Simulation summary

compound  symmetry  system  method  result
Ge2PbC2  Ima2, no. 46  keeping the Ge2SnC2 lattice  r2SCAN meta-GGA  electronic density of states near the Fermi level (within about 0.2 eV) 0.339 states/eV per atom
Zn4O3Se  I-42m, no. 121  -  MACE-MPA-0 (machine-learned potential)  volume 14.6 Å³/atom